First-principles data

At the r2SCAN+rVV10 level, NaO3Pa (Pm-3m, #221) shows a volume of 16.1 Å³/atom.
At the DFT-HSE06 level, MnO6RhSm2 (P21/c, #14) shows a volume of 11.6 Å³/atom.